According to r2SCAN+U, LaCu3Fe4O12 in Im-3 (at 300 K) has a κ_lat of 14 W m⁻¹ K⁻¹, a κ_ph with boundary scattering for 100 nm grains of 6.9 W m⁻¹ K⁻¹ and a phonon thermal diffusivity of 4.5 mm²/s. At the r²SCAN level, Sr2Ag3Au in Fmmm shows a principal EFG component V_zz at the Au site of 21.1 ×10²¹ V/m², an asymmetry parameter η of the Au EFG tensor of 0.00, an Au quadrupolar coupling constant C_Q (absolute value) of 280 MHz and a highest-frequency Au NQR line of 140 MHz.